Calculated properties

1. Ni3P (nickel phosphide) (Pm-3m): GGA-PBE calculated density 8.03 g/cc, formation energy ΔE_cp relative to the most competing phases 198 meV atom⁻¹, cohesive energy of the solid 4.69 eV per atom, DOS(E_F) 1.09 per eV per atom; vs experiment: Ni3P (I-4): density 7.66 g/cm³ (X-ray)
2. B2NPt2 (I4/mmm): GGA-PBE calculated density 9.73 g/cc, formation energy ΔE_cp relative to the most competing phases 362 meV atom⁻¹, cohesive energy of the solid 6.06 eV per atom, DOS(E_F) 0.23 per eV per atom
3. HfPdGe (Pnma): r²SCAN calculated density 11.81 g/cc, formation energy ΔE_cp relative to the most competing phases -128 meV atom⁻¹, cohesive energy of the solid 5.64 eV per atom, DOS(E_F) 0.05 per eV per atom
4. Y2Ni2I (yttrium nickel iodide) (P-6m2): r²SCAN+rVV10 calculated density 6.17 g/cc, formation energy ΔE_cp relative to the most competing phases 1 meV atom⁻¹, cohesive energy of the solid 4.71 eV per atom, DOS(E_F) 0.84 per eV per atom
5. LiMnO4 (Cmcm): r²SCAN+rVV10 calculated density 3.04 g/cc, formation energy ΔE_cp relative to the most competing phases 151 meV atom⁻¹, cohesive energy of the solid 4.28 eV per atom
6. PaPt2In intermetallic (Fm-3m): r²SCAN calculated density 15.24 g/cc, formation energy ΔE_cp relative to the most competing phases 86 meV atom⁻¹, cohesive energy of the solid 5.89 eV per atom, DOS(E_F) 0.95 per eV per atom
7. Cs4LiO4Si (P-4): GGA-PBE calculated density 2.27 g/cc, cohesive energy of the solid 3.99 eV per atom, DOS(E_F) 0.17 per eV per atom
8. Ba3Ag4S5 (R-3m): r²SCAN+rVV10 calculated density 5.54 g/cc, formation energy ΔE_cp relative to the most competing phases 11 meV atom⁻¹, cohesive energy of the solid 4.18 eV per atom
9. GaAlWO6 (gallium aluminum tungsten oxide) (P42nm): r²SCAN+rVV10 calculated density 7.01 g/cc, formation energy ΔE_cp relative to the most competing phases 13 meV atom⁻¹, cohesive energy of the solid 6.14 eV per atom
10. USn2Bi intermetallic (P4/mmm): r²SCAN calculated density 10.55 g/cc, formation energy ΔE_cp relative to the most competing phases 58 meV atom⁻¹, cohesive energy of the solid 3.75 eV per atom, DOS(E_F) 0.69 per eV per atom
11. Ti6Ge5 (titanium germanide) (Ibam): r²SCAN calculated density 6.19 g/cc, formation energy ΔE_cp relative to the most competing phases 15 meV atom⁻¹, cohesive energy of the solid 5.03 eV per atom, DOS(E_F) 0.85 per eV per atom
12. Rh3Te4 (rhodium telluride) (C2/m): r²SCAN calculated density 8.75 g/cc, formation energy ΔE_cp relative to the most competing phases -11 meV atom⁻¹, cohesive energy of the solid 4.06 eV per atom, DOS(E_F) 0.41 per eV per atom
13. Mg2HfZrAs4 (magnesium hafnium zirconium arsenide) (I-4m2): r²SCAN calculated density 6.22 g/cc, formation energy ΔE_cp relative to the most competing phases 37 meV atom⁻¹, cohesive energy of the solid 4.31 eV per atom, DOS(E_F) 0.08 per eV per atom
14. Co2IPr2Si2 (C2/c): r²SCAN calculated density 6.10 g/cc, formation energy ΔE_cp relative to the most competing phases 11 meV atom⁻¹, DOS(E_F) 0.20 per eV per atom
15. BaMg3PbBiF (P4/nmm): r²SCAN calculated density 5.73 g/cc, formation energy ΔE_cp relative to the most competing phases 18 meV atom⁻¹, cohesive energy of the solid 3.15 eV per atom
16. VCoAs (Pnma): r²SCAN calculated density 7.95 g/cc, cohesive energy of the solid 4.53 eV per atom
17. RbNi4Sn5 (P-6m2): GGA-PBE calculated density 6.81 g/cc, cohesive energy of the solid 3.71 eV per atom, DOS(E_F) 0.78 per eV per atom
18. HgBe12S13 (mercury beryllium sulfide) (R3): r²SCAN calculated density 3.05 g/cc, formation energy ΔE_cp relative to the most competing phases 33 meV atom⁻¹
19. O4PSb (P21/m): BEEF-vdW calculated density 4.00 g/cc; vs experiment: density 4.45 g/cm³ (X-ray density)
20. Mg2NiZn3 intermetallic (R-3m): r²SCAN calculated density 5.63 g/cc, formation energy ΔE_cp relative to the most competing phases -39 meV atom⁻¹, cohesive energy of the solid 2.33 eV per atom, DOS(E_F) 0.29 per eV per atom
21. Na8BaO5 (sodium barium oxide) (P-3m1): r²SCAN calculated density 3.19 g/cc, formation energy ΔE_cp relative to the most competing phases 2 meV atom⁻¹, cohesive energy of the solid 3.33 eV per atom
22. COSeTh2 (P3m1): r²SCAN+rVV10 calculated density 9.24 g/cc, formation energy ΔE_cp relative to the most competing phases 19 meV atom⁻¹, cohesive energy of the solid 7.39 eV per atom
23. LuSeF (Pmmn): r²SCAN+rVV10 calculated density 6.72 g/cc, formation energy ΔE_cp relative to the most competing phases 161 meV atom⁻¹, cohesive energy of the solid 5.71 eV per atom
24. YCu4Al intermetallic (Cmmm): r²SCAN calculated density 6.80 g/cc, formation energy ΔE_cp relative to the most competing phases -8 meV atom⁻¹, DOS(E_F) 0.47 per eV per atom
25. Sr2BiGaO6 (strontium bismuth gallium oxide) (I4/m): r²SCAN calculated density 7.02 g/cc, formation energy ΔE_cp relative to the most competing phases 22 meV atom⁻¹, cohesive energy of the solid 4.76 eV per atom
26. HfK2O6Te (Fm-3m): r²SCAN calculated density 6.24 g/cc, formation energy ΔE_cp relative to the most competing phases -55 meV atom⁻¹, cohesive energy of the solid 5.03 eV per atom
27. B2CRh2U (I4/mmm): r²SCAN calculated density 10.73 g/cc, formation energy ΔE_cp relative to the most competing phases -21 meV atom⁻¹, cohesive energy of the solid 6.62 eV per atom, DOS(E_F) 0.27 per eV per atom
28. Ac2O6S (C2/c): r²SCAN calculated density 7.13 g/cc, formation energy ΔE_cp relative to the most competing phases -126 meV atom⁻¹, cohesive energy of the solid 5.96 eV per atom
29. KBi2CuS4 (potassium bismuth copper sulfide) (P2/m): GGA-PBEsol calculated density 5.58 g/cc
30. PdPb2 (P-3m1): r²SCAN calculated density 11.35 g/cc, formation energy ΔE_cp relative to the most competing phases 66 meV atom⁻¹, cohesive energy of the solid 3.40 eV per atom, DOS(E_F) 0.44 per eV per atom
31. HISr (P4/nmm): r²SCAN calculated density 4.36 g/cc, formation energy ΔE_cp relative to the most competing phases -41 meV atom⁻¹, cohesive energy of the solid 3.16 eV per atom; vs experiment: density 4.43 g/cm³ (PbClF type, 298 K)
32. KRhPb4 intermetallic (P4/nbm): GGA-PBE calculated density 8.25 g/cc, cohesive energy of the solid 3.20 eV per atom, DOS(E_F) 0.25 per eV per atom